At the r²SCAN+SOC level, CaHgCl2 (R-3m) (+1.12% shear strain between [0001] and [11-20]) shows a calculated VBM–CBM gap of 3.30 eV.
According to PET-OMat-S (machine-learned potential), ZrTaNb (P3m1) has an elastic constant C44 of 34.60 GPa, a Voigt-Reuss-Hill Poisson ratio ν_VRH of 0.398, a longitudinal wave speed cL in a polycrystal of 4.120 km/s, a transverse elastic wave velocity in the polycrystal of 1.697 km/s and an elastic Debye temperature θD of 211.8 K.